Within r²SCAN-L, CrFe<sub>2</sub>Rh intermetallic [I4/mmm, No. 139] (remark: doubtful: it includes the strain energy of another functional's geometry) is found to have an E<sub>f</sub> of 0.05 eV atom⁻¹. Ba<sub>4</sub>PtAg<sub>2</sub> intermetallic [C2/m, No. 12] was studied in MACE-MPA-0 (machine-learned potential), where its E<sub>f</sub> equals -0.41 eV atom⁻¹. Within PET-OMat-S (machine-learned potential), Nb<sub>3</sub>MoWAl intermetallic [Cm, No. 8] is found to have an E<sub>f</sub> of -0.04 eV atom⁻¹. niobium vanadium gallium carbide (Nb<sub>3</sub>VGa<sub>2</sub>C<sub>2</sub>) [P3m1, No. 156] was studied in mBEEF (remark: doubtful: it includes the strain energy of another functional's geometry), where its E<sub>f</sub> equals -0.56 eV atom⁻¹. RbSr2BiO5 [Immm] was studied in PBEsol, where its E<sub>f</sub> equals -1.99 eV atom⁻¹. Within PET-OMat-S (machine-learned potential), In4AlP2Sb3 [Imm2] is found to have an E<sub>f</sub> of -0.15 eV atom⁻¹. Within PBEsol, osmium ruthenium arsenide (Os<sub>5</sub>Ru<sub>4</sub>As<sub>6</sub>) [R3, No. 146] is found to have an E<sub>f</sub> of 0.23 eV atom⁻¹. Within r2SCAN, Ge1 Si1 Sn6 Sr8 [Fmm2, No. 42] is found to have an E<sub>f</sub> of -0.74 eV atom⁻¹. SrAgAl<sub>6</sub> intermetallic [P4/mmm, No. 123] was studied in HSE06, where its E<sub>f</sub> equals -0.17 eV atom⁻¹. Within SevenNet-l3i5 (machine-learned potential), Ba3CaZn4Sn4 [C2/m] is found to have an E<sub>f</sub> of -0.53 eV atom⁻¹. Within PBEsol, hedyphane (Ca<sub>2</sub>Pb<sub>3</sub>As<sub>3</sub>O<sub>12</sub>Cl) is found to have an E<sub>f</sub> of -1.79 eV atom⁻¹. Within HSE06, I1 Na2 O6 Sc1 [R-3, No. 148] is found to have an E<sub>f</sub> of -1.69 eV atom⁻¹.